GaInO3 in R-3, +1.6% biaxial strain in (0001), no Poisson relaxation by HSE06@PBE → computed smallest direct gap 3.201 eV [measured: unstrained GaInO3 (β-Ga2O3 type, C2/m): band gap = 3.3 eV (approximate)]